DFT results

Calculations on VHfTaN3 [P-6] with BEEF-vdW yield a density of states N(E) averaged over approximately E_F ± 0.2 eV of 0.349 states/eV per atom.
Calculations on Y2InScN4 [C2/m] with PET-OMat-S+D3(BJ) (machine-learned potential) yield a heat of formation of -1.44 eV/atom.
With DFT (PBEsol), we obtain for Al4N3P [Pm] a longitudinal sound velocity v_l (polycrystalline) of 9.320 km s⁻¹, an aggregate shear-wave velocity V_S of 5.194 km s⁻¹ and a Debye temperature from elastic constants of 742.1 K.
Calculations on RhIrBaP2 [I-4m2] with PET-OMat-S (machine-learned potential) yield a polycrystalline shear modulus in the Voigt-Reuss-Hill approximation of 43.26 GPa, a modulus of elasticity (Hill average) of 111.3 GPa, a C11 of 183.3 GPa, a C12 of 70.90 GPa, a C13 of 50.60 GPa and a C33 of 106.1 GPa.
With DFT-LDA, we obtain for Sn2Mg4BaSi [P4/mmm] a heat of formation of -0.38 eV/atom.
Calculations on GaIr2Mn [P4/mmm] with r2SCAN-L (remark: doubtful: it includes the strain energy of another functional's geometry) yield a heat of formation of -0.41 eV/atom.
With OFR2, we obtain for Ta4Si3Ge [C2/m] (remark: doubtful: it includes the strain energy of another functional's geometry) a heat of formation of -0.18 eV/atom.
With HSE06 hybrid DFT, we obtain for HgZn2Mg3S6 [P3m1] a wavenumber of the lowest-lying optical phonon at the Brillouin zone centre (negative if imaginary) of 29.07 1/cm.
With PBEsol+D3(BJ), we obtain for PbMg6O8 [Fm-3m] a Hill-averaged Poisson ratio of 0.219, a longitudinal sound velocity v_l (polycrystalline) of 7.125 km s⁻¹, an aggregate shear-wave velocity V_S of 4.274 km s⁻¹ and a Debye temperature from elastic constants of 644.3 K.
Calculations on VTa2C2 [R-3m] with rev-vdW-DF2 yield an average volume per atom of 11.9 Å³ per atom.
With r2SCAN meta-GGA, we obtain for wurtzite AlP [P63mc] (at 1 GPa) a calculated lowest direct bandgap of 2.968 eV. Experiment gives AlP (F-43m) at ambient pressure a smallest direct gap of 3.6 eV (298 K, at zone centre).
With HSE06 hybrid DFT, we obtain for Al3PdAg2Zr3 [P-62m] a calculated band-gap energy of 0.00 eV.
With r2SCAN meta-GGA, we obtain for NaLi2BiBr6 [R-3] (+1.5% biaxial strain in the (0001) plane) a unit-cell parameter a of 7.085 Å, a c of 20.54 Å, a crystallographic density D_x of 4.047 g/cc, a mean distance to the closest neighbouring atom of 2.753 Å, a minimum first-shell distance around Na of 2.974 Å and a longest Na bond length in the first coordination shell of 2.974 Å.
With PET-OMAD-S (machine-learned potential), we obtain for Ir2ZnTi [P4/mmm] a compression modulus of 230 GPa.
Calculations on CuWNi2 [P4/mmm] with vdW-DF-C09 yield an average volume per atom of 12.0 Å³ per atom.
With r2SCAN meta-GGA, we obtain for Cu4Zr3Si2 [P-62m] (remark: doubtful) an intrinsic resistivity at 300 K of 76.1 μΩ-cm.